First-principles data

compound & space group & case & functional & remark & result \\
\hline
one Cl atom on freestanding h-BN monolayer with a 6-atom vacancy cluster (one hexagon) & - & - & rev-vdW-DF2 on r2SCAN+rVV10 geometries & barely checked against measurements & binding energy (at its deepest site, against the free atom, positive if bound) 3.97 eV; energy relative to ½ Cl2 (at its deepest site) -2.55 eV; energy relative to an adatom on the pristine sheet (at its deepest site) -3.23 eV \\
CuAl2 & I4/mcm & Ru-O pair (Ru on Cu's site and interstitial O), θ phase structure, 96-site supercell & PBEsol on rescaled r2SCAN geometries & not checked against measurements & binding energy (of the most stable configuration found, positive if they attract) 0.122 eV \\
one Pb atom on free-standing monolayer 1T-SnS2 with two S vacancies, one in each face and as close as they can be & - & - & RPBE on r2SCAN+rVV10 geometries & the same calculation in r2SCAN+rVV10 missed its lab check & binding energy (at its deepest site, against the free atom, positive if bound) 2.69 eV; energy relative to the free atom (at the transition state for passing through) -1.16 eV; energy relative to an adatom on the pristine sheet (at its deepest site) -0.85 eV; energy relative to an adatom on the pristine sheet (at the transition state for passing through) 0.68 eV \\
cubic Mo & Im-3m, #229 & pair of substitutional tungsten (replacing molybdenum) and interstitial carbon atoms, 108-site supercell, 3.94 Å apart, sharing 1 host neighbour, C beside 6 Mo & r²SCAN & not checked against measurements & binding energy (positive if they attract) -0.032 eV \\
Re single atom on defective free-standing 1H-WS$_2$ monolayer with a seven-atom vacancy (1 W + its 6 S neighbours) & - & - & rev-vdW-DF2 on r2SCAN+rVV10 geometries & the same calculation in r2SCAN+rVV10 missed its lab check; the empty opening is metastable & binding energy (at its deepest site, against the free atom, positive if bound) 8.77 eV; energy relative to an adatom on the pristine sheet (at its deepest site) -7.42 eV \\
cubic Cu & Fm-3m, #225 & pair of substitutional cobalt (replacing copper) and interstitial oxygen atoms, 108-site supercell, 3.14 Å apart, sharing 3 host neighbours, O beside 6 Cu & RPBE on rescaled r2SCAN geometries & not checked against measurements & binding energy (positive if they attract) -0.076 eV \\
orthorhombic NiSi & Pnma, #62 & Ge–C complex, with Ge substituting for Si and C sitting off-center in the Ni vacancy,, MnP type structure, 96-site supercell, 2.01 Å apart, on lattice sites 2.26 Å apart, sharing 1 host neighbour, C beside 3 Si and 1 Ni & PBEsol on rescaled r2SCAN geometries & not checked against measurements; may include binding to the vacancy beside C & binding energy (positive if they attract) -0.032 eV \\
hexagonal Ru & P6$_3$/mmc, #194 & substitutional Al-Ti pair (both on Ru sites), 96-site supercell, 2.79 Å apart, on lattice sites 2.71 Å apart, sharing 4 host neighbours & RPBE on rescaled r2SCAN geometries & the same calculation in r2SCAN missed its lab check on indium's pairs in Cu and Ag & binding energy (positive if they attract) -0.132 eV \\
cubic Co & Fm-3m, #225 & Mn-F complex (substitutional Mn and off-center substitutional F on two Co sites), 108-site supercell & PBEsol on rescaled r2SCAN geometries & the same calculation in r2SCAN missed its lab check on indium's pairs in Cu and Ag; may include binding to the vacancy beside F & binding energy (of the most stable configuration found, positive if they attract) 0.270 eV \\
cubic Rh & Fm-3m, #225 & interstitial O paired with F sitting off-centre in the Rh vacancy, 108-site supercell, 2.22 Å apart, sharing no host neighbours, F beside 3 Rh, O beside 3 Rh & RPBE on rescaled r2SCAN geometries & not checked against measurements; may include binding to the vacancy beside F; the interaction reaches far, so further shells and periodic images may matter & binding energy (positive if they attract) 1.179 eV \\
cubic Al & Fm-3m, #225 & substitutional Mn-Ti pair (both on Al sites), 108-site supercell, 2.89 Å apart, on lattice sites 2.82 Å apart, sharing 4 host neighbours, antiparallel moments & r²SCAN & this method missed its lab check on indium's pairs in Cu and Ag & binding energy (positive if they attract) -0.098 eV \\